Simulation summary

La2MnSiF4 (space group P4/nmm) / r2SCAN+U / maximum local magnetic moment 4.08 Bohr magnetons / saturation magnetisation μ_0M_s 0.00 T / magnitude of the spin polarization at the Fermi level 0.0 % / magnetic energy difference ΔE = E_other − EFM (lowest-energy other order) -237.1 meV per magnetic atom